DFT results

[r²SCAN] La2SnGe2 (P4/mbm): density of states within about 0.4 eV of the Fermi level = 0.431 states/eV per atom
[PBEsol] K1 S2 Se2 Sn2 (P1): mean electron effective mass = 0.68 electron masses